crystal & symmetry & functional & interband ε2 (3 eV) & interband ε2 (5 eV) \\
\hline
intermetallic FeRhAu & Cmcm, no. 63 & r²SCAN & 18 & 5.5 \\